Computed values

PdO2 (Pnnm, #58) by r2SCAN+rVV10 -> volume 11.1 A^3/atom
Ta2Si3As (Cmcm, #63) by r²SCAN -> net magnetic moment μ 0.00 μB per atom
WTeSe (C2/m, #12) by rev-vdW-DF2 -> formation enthalpy -0.30 eV/atom
Tl2Ni2O7 (Fd-3m, #227) by r²SCAN -> formation enthalpy -0.86 eV/atom